Q: What does HSE06 hybrid DFT give for the fluorine–fluorine complex (F<sub>O</sub>–F<sub>O</sub>) in theta-Al<sub>2</sub>O<sub>3</sub> (charge -1, spin 1/2, on the O site with 3 Al at a mean 1.83 Å and the O site with 3 Al at a mean 1.79 Å, about C1 symmetry, nucleus: F with 2 Al at 1.81 to 1.82 Å, part of the defect, 3.0 Å from the atom with the most spin) (remark: in a test radical the isotropic part was over 25% off the all-electron value)?
A: The smallest-magnitude principal value of the ¹⁹F hyperfine tensor is 27.0 MHz, the principal fluorine-19 hyperfine coupling of intermediate magnitude is 27.2 MHz, the ¹⁹F principal hyperfine coupling constant (largest in magnitude) is 45.2 MHz and the core-polarisation correction to a<sub>iso</sub>(¹⁹F) is -2.28 MHz.